DFT results

A surface Ge atom (bonded to 4 Ge, and to Mo of the adsorbate; 1.8 Å below the adsorbate-free surface's top heavy atom) beside the adsorbed product of the step MoO2Cl2 → MoO2Cl* + Cl* on bare Ge(100), with buckled dimers (p(2×2)) (coverage 0.78 per nm²) was studied in HSE06 ΔSCF on r2SCAN+rVV10 geometries (remark: its lab check passed, but had no case like this; a 3p hole stands in for the 3d one; the product may have lower forms), where its core-level Ge 3d5/2 binding energy (from the vacuum level of the adsorbate-free surface, calibrated to one measured line) equals 33.85 eV and its core-level Ge 3d5/2 binding-energy shift (relative to the substrate's own line) equals 0.02 eV.

A surface Ge atom (bonded to H, Si and Ge, and to Al of the adsorbate; 0.2 Å above the adsorbate-free surface's top heavy atom) beside reacted AlMe3 (split into C2H6Al (on Ge) and CH3 (on Si)) on (2×1)-reconstructed Si0.5Ge0.5(100) with each dimer atom capped by a single H (at a coverage of 0.82/nm²) was studied in r2SCAN ΔSCF on r2SCAN+rVV10 geometries (remark: its lab check passed, but had no case like this; one random arrangement of the alloy; a 3p hole stands in for the 3d one; other products may be lower), where its core-level Ge 3d5/2 binding energy (from the vacuum level of the adsorbate-free surface, calibrated to one measured line) equals 33.46 eV, its core-level Ge 3d5/2 binding-energy shift (relative to the substrate's own line) equals -0.17 eV, its initial-state part of the Ge 3d5/2 shift (relative to the substrate's own line) equals -0.41 eV and its final-state (screening) part of the Ge 3d5/2 shift (relative to the substrate's own line) equals 0.24 eV.